Calculated properties

## polar orthorhombic (Pca21) Hf0.5Zr0.5O2 with La on 12.5% of the cation sites and W on 6.25% of the cation sites, stress-free, one quasi-random Hf13Zr13La4W2O64 cell
r2SCAN+rVV10 results
mean bond length of Hf: 2.132 Å